Simulation summary

- Ca3CdO (space group Pm-3m): PET-OMat-S (machine-learned potential) Hill shear modulus 23.47 GPa, modulus of elasticity (Hill average) 59.92 GPa, single-crystal elastic constant C11 60.16 GPa, single-crystal elastic constant C12 36.95 GPa, single-crystal elastic constant C44 37.49 GPa, Hill-averaged Poisson ratio 0.277
- VTa₅C₆ (space group C2/m): PET-MAD-S 1.6 (machine-learned potential) Hill shear modulus 147.0 GPa, modulus of elasticity (Hill average) 370.5 GPa, Hill-averaged Poisson ratio 0.260, polycrystalline longitudinal sound velocity 5.859 km s⁻¹, aggregate shear-wave velocity V_S 3.335 km s⁻¹, Debye temperature from elastic constants 499.9 K
- CoTeBr (space group P3m1), same cell size and shape as RhTeBr: rev-vdW-DF2 Hill shear modulus 14.88 GPa, modulus of elasticity (Hill average) 35.94 GPa, single-crystal elastic constant C11 86.03 GPa, single-crystal elastic constant C12 21.42 GPa, single-crystal elastic constant C13 6.68 GPa
- ordered Al₀.₅Ga₀.₅Sb₀.₇₅As₀.₂₅ (space group P3m1): PBEsol Hill shear modulus 30.78 GPa, modulus of elasticity (Hill average) 78.07 GPa, single-crystal elastic constant C11 100.9 GPa, single-crystal elastic constant C12 37.96 GPa, single-crystal elastic constant C13 27.11 GPa, single-crystal elastic constant C33 118.7 GPa
- La4Sn3 (space group R-3), on the lattice of La4Zn3: PET-OMAD-S (machine-learned potential) Hill shear modulus 26.56 GPa, modulus of elasticity (Hill average) 73.13 GPa, single-crystal elastic constant C11 159.5 GPa, single-crystal elastic constant C12 86.08 GPa, single-crystal elastic constant C13 59.55 GPa, single-crystal elastic constant C33 163.3 GPa
- MoRh8 (space group I4/mmm): GFN1-xTB (tight binding) Hill shear modulus 82.10 GPa, modulus of elasticity (Hill average) 212.8 GPa, single-crystal elastic constant C11 292.0 GPa, single-crystal elastic constant C12 94.92 GPa, single-crystal elastic constant C13 133.8 GPa, single-crystal elastic constant C33 254.7 GPa
- NbZn₂Al (space group P4/mmm): PET-MAD-S 1.6 (machine-learned potential) Hill shear modulus 74.20 GPa, modulus of elasticity (Hill average) 186.4 GPa, single-crystal elastic constant C11 189.9 GPa, single-crystal elastic constant C12 96.61 GPa, single-crystal elastic constant C13 94.94 GPa, single-crystal elastic constant C33 193.4 GPa
- Co₃B (space group I4̄2m): MACE-MPA-0 (machine-learned potential) Hill shear modulus 100.2 GPa, modulus of elasticity (Hill average) 264.6 GPa, single-crystal elastic constant C11 343.7 GPa, single-crystal elastic constant C12 230.8 GPa, single-crystal elastic constant C13 161.6 GPa, single-crystal elastic constant C33 408.6 GPa [measured: Co3B (amorphous): Young's modulus 176.5 GPa (293 K)]
- Ba2Sr2SiGe (space group P-4m2): PBEsol Hill shear modulus 12.42 GPa, modulus of elasticity (Hill average) 31.95 GPa, single-crystal elastic constant C11 40.34 GPa, single-crystal elastic constant C12 22.44 GPa, single-crystal elastic constant C13 11.67 GPa, single-crystal elastic constant C33 52.00 GPa
- MgLi₂SiS₄ (space group I4̄2m): PET-OMat-S (machine-learned potential) Hill shear modulus 20.85 GPa, modulus of elasticity (Hill average) 54.10 GPa, single-crystal elastic constant C11 68.47 GPa, single-crystal elastic constant C12 40.75 GPa, single-crystal elastic constant C13 32.02 GPa, single-crystal elastic constant C33 57.57 GPa
- BaZrSn₂O₇ (space group C2): SevenNet-0 (machine-learned potential) Hill shear modulus 24.39 GPa, modulus of elasticity (Hill average) 65.54 GPa, Hill-averaged Poisson ratio 0.344, polycrystalline longitudinal sound velocity 4.467 km s⁻¹, aggregate shear-wave velocity V_S 2.179 km s⁻¹, Debye temperature from elastic constants 283.5 K
- Ir₄Ni₃Ag (space group P4̄m2): MACE-MPA-0 (machine-learned potential) Hill shear modulus 102.6 GPa, modulus of elasticity (Hill average) 269.9 GPa, single-crystal elastic constant C11 352.5 GPa, single-crystal elastic constant C12 204.3 GPa, single-crystal elastic constant C13 186.4 GPa, single-crystal elastic constant C33 332.6 GPa
- ZnIn₂PbAs₄ (space group I4̄2m): SG4 Hill shear modulus 24.78 GPa, modulus of elasticity (Hill average) 64.73 GPa, single-crystal elastic constant C11 76.06 GPa, single-crystal elastic constant C12 45.33 GPa, single-crystal elastic constant C13 44.87 GPa, single-crystal elastic constant C33 78.82 GPa
- Cs₂KHfOF₅ (space group I4mm): PBEsol Hill shear modulus 17.72 GPa, modulus of elasticity (Hill average) 45.54 GPa, single-crystal elastic constant C11 56.33 GPa, single-crystal elastic constant C12 33.01 GPa, single-crystal elastic constant C13 18.37 GPa
- YAgTe2 (space group P-3m1): PBEsol Hill shear modulus 22.91 GPa, modulus of elasticity (Hill average) 60.77 GPa, single-crystal elastic constant C11 86.88 GPa, single-crystal elastic constant C12 41.25 GPa, single-crystal elastic constant C13 42.79 GPa
- Co₄InNi (space group P6̄m2): PET-OMat-S (machine-learned potential) Hill shear modulus 57.69 GPa, modulus of elasticity (Hill average) 152.9 GPa, single-crystal elastic constant C11 214.5 GPa, single-crystal elastic constant C12 120.5 GPa, single-crystal elastic constant C13 95.65 GPa, single-crystal elastic constant C33 256.8 GPa
- MoPtB₂ (space group Pnma): SevenNet-l3i5 (machine-learned potential) Hill shear modulus 66.58 GPa, modulus of elasticity (Hill average) 181.2 GPa, Hill-averaged Poisson ratio 0.361, polycrystalline longitudinal sound velocity 5.100 km s⁻¹, aggregate shear-wave velocity V_S 2.379 km s⁻¹, Debye temperature from elastic constants 358.2 K
- Al₃PO₇ (space group R3m): MACE-MPA-0 (machine-learned potential) Hill shear modulus 84.46 GPa, modulus of elasticity (Hill average) 216.1 GPa, single-crystal elastic constant C11 272.4 GPa, single-crystal elastic constant C12 102.1 GPa, single-crystal elastic constant C13 102.8 GPa, single-crystal elastic constant C33 310.6 GPa
- Hg₅ZnS₂Te₄ (space group Cm): Stillinger-Weber (force field) Hill shear modulus 16.95 GPa, modulus of elasticity (Hill average) 45.88 GPa, Hill-averaged Poisson ratio 0.353, polycrystalline longitudinal sound velocity 3.119 km s⁻¹, aggregate shear-wave velocity V_S 1.486 km s⁻¹, Debye temperature from elastic constants 160.8 K
- β-PbO (space group Pbcm): optB88-vdW (remark: doubtful: it relaxed to a cell whose proportions differ from the given one's by over 8%) Hill shear modulus 12.62 GPa, modulus of elasticity (Hill average) 33.60 GPa, Hill-averaged Poisson ratio 0.331
- NbTaW4CN5 (space group Pm): MACE-MPA-0 (machine-learned potential) Hill shear modulus 147.1 GPa, modulus of elasticity (Hill average) 390.2 GPa, Hill-averaged Poisson ratio 0.327, polycrystalline longitudinal sound velocity 6.237 km s⁻¹, aggregate shear-wave velocity V_S 3.165 km s⁻¹, Debye temperature from elastic constants 485.6 K
- Ta₂MnPt₉ (space group P4/mmm): SevenNet-l3i5 (machine-learned potential) Hill shear modulus 59.10 GPa, modulus of elasticity (Hill average) 163.2 GPa, single-crystal elastic constant C11 306.1 GPa, single-crystal elastic constant C12 203.3 GPa, single-crystal elastic constant C13 187.2 GPa, single-crystal elastic constant C33 288.0 GPa
- Al₂CuAgO₄ (space group P6̄m2): r2SCAN Hill shear modulus 71.88 GPa, modulus of elasticity (Hill average) 190.6 GPa, single-crystal elastic constant C11 322.0 GPa, single-crystal elastic constant C12 86.20 GPa, single-crystal elastic constant C13 78.09 GPa
- ordered Ba₀.₅Sr₀.₅MgAg (space group Cmmm): PET-MAD-S 1.6 (machine-learned potential) Hill shear modulus 14.52 GPa, modulus of elasticity (Hill average) 37.55 GPa, highest zone-center phonon frequency of the computed cell 232.2 1/cm, energy relative to the ordered Fmm2 structure -1.321 meV atom⁻¹, Hill-averaged Poisson ratio 0.293, polycrystalline longitudinal sound velocity 3.302 km s⁻¹
- wolframite-type GaTaO₄: PBEsol Hill shear modulus 89.15 GPa, modulus of elasticity (Hill average) 234.6 GPa, Hill-averaged Poisson ratio 0.316, polycrystalline longitudinal sound velocity 6.350 km s⁻¹, aggregate shear-wave velocity V_S 3.295 km s⁻¹
- HfTi₂CrC₄ (space group C2/m): MACE-MPA-0 (machine-learned potential) Hill shear modulus 178.5 GPa, modulus of elasticity (Hill average) 434.0 GPa, Hill-averaged Poisson ratio 0.216, polycrystalline longitudinal sound velocity 8.063 km s⁻¹, aggregate shear-wave velocity V_S 4.853 km s⁻¹, Debye temperature from elastic constants 735.6 K
- ordered In₀.₈Ga₀.₂P (space group R3̄m): MACE-MPA-0 (machine-learned potential) Hill shear modulus 37.68 GPa, modulus of elasticity (Hill average) 98.19 GPa, single-crystal elastic constant C11 129.8 GPa, single-crystal elastic constant C12 54.29 GPa, single-crystal elastic constant C13 62.50 GPa, single-crystal elastic constant C33 129.3 GPa
- HfFeCd₄ (space group F4̄3m): SevenNet-l3i5 (machine-learned potential) (remark: not the ground state) Hill shear modulus 17.17 GPa, modulus of elasticity (Hill average) 47.05 GPa, single-crystal elastic constant C11 76.18 GPa, single-crystal elastic constant C12 52.57 GPa, single-crystal elastic constant C44 22.07 GPa, Hill-averaged Poisson ratio 0.370
- Fe₂Co₃Ga (space group Cmmm): PET-OMat-S (machine-learned potential) Hill shear modulus 83.31 GPa, modulus of elasticity (Hill average) 215.9 GPa, Hill-averaged Poisson ratio 0.296, polycrystalline longitudinal sound velocity 5.816 km s⁻¹, aggregate shear-wave velocity V_S 3.132 km s⁻¹, Debye temperature from elastic constants 458.9 K
- Nb₂Rh₃ (space group Immm): PET-MAD-S 1.6 (machine-learned potential) Hill shear modulus 59.25 GPa, modulus of elasticity (Hill average) 162.2 GPa, Hill-averaged Poisson ratio 0.369, polycrystalline longitudinal sound velocity 5.176 km s⁻¹, aggregate shear-wave velocity V_S 2.360 km s⁻¹, Debye temperature from elastic constants 318.1 K
- Ca8Cu (space group Fm-3m): SG4 Hill shear modulus 10.13 GPa, modulus of elasticity (Hill average) 25.92 GPa, single-crystal elastic constant C11 28.95 GPa, single-crystal elastic constant C12 14.93 GPa, single-crystal elastic constant C44 12.96 GPa, Hill-averaged Poisson ratio 0.280
- Na₂TiN₂ (space group P3̄m1), same cell size and shape as Cu₂TiN₂: HSE06 (remark: doubtful: the result may have an error that comes from the set-up or the analysis) Hill shear modulus 70.61 GPa, modulus of elasticity (Hill average) 179.2 GPa, single-crystal elastic constant C11 400.5 GPa, single-crystal elastic constant C12 164.4 GPa, single-crystal elastic constant C13 93.13 GPa, single-crystal elastic constant C33 82.91 GPa